Q: What does DFT-r2SCAN give for CaNb₂Se₄ (Pbcm, No. 57)?
A: The ΔEf is -1.38 eV per atom.